Simulation summary

Compound  Case  Theory  Remark  Result
supported Sb_2 cluster on bare RuO2(110)  lowest flat-lying form  GGA-PBEsol  the slab's magnetism may be an artefact  shortest Sb-Sb distance within the cluster 2.91 Å; shortest distance to a surface O atom 2.06 Å; net Bader charge on the cluster 1.25 e; net Hirshfeld spin moment on the cluster 0.0 μB; adhesion energy against the free cluster frozen in this shape (positive if bound) 4.38 eV
antimony cluster containing 4 atoms, supported on iridium(111)  lowest heaped or upright form  r2SCAN+rVV10  -  shortest Sb-Sb distance within the cluster 2.76 Å; shortest distance to a surface Ir atom 2.58 Å; net Bader charge on the cluster 1.43 e; net Hirshfeld spin moment on the cluster 0.0 μB; adhesion energy against the free cluster frozen in this shape (positive if bound) 10.22 eV
4-atom Sb cluster on the bare, p(2×2)-reconstructed Si(100) surface with buckled dimers  lowest flat-lying form  r2SCAN+rVV10  -  shortest Sb-Sb distance within the cluster 2.87 Å; shortest distance to a surface Si atom 2.59 Å; net Bader charge on the cluster 0.01 e; net Hirshfeld spin moment on the cluster 0.0 μB; adhesion energy against the free cluster frozen in this shape (positive if bound) 8.60 eV
a 5-atom Sb cluster on Pt(111)  lowest heaped or upright form  r2SCAN+rVV10  the program warned about an electronic state  shortest Sb-Sb distance within the cluster 3.01 Å; shortest distance to a surface Pt atom 2.58 Å; net Bader charge on the cluster 2.40 e; net Hirshfeld spin moment on the cluster 0.0 μB; adhesion energy against the free cluster frozen in this shape (positive if bound) 12.90 eV
Sb_6 adsorbed on pristine β-Si3N4(0001)  lowest heaped or upright form  r2SCAN+rVV10  the surface is metastable, as it has a lower form  shortest Sb-Sb distance within the cluster 2.73 Å; shortest distance to a surface N atom 2.07 Å; net Bader charge on the cluster 2.08 e; net Hirshfeld spin moment on the cluster 0.0 μB; adhesion energy against the free cluster frozen in this shape (positive if bound) 13.61 eV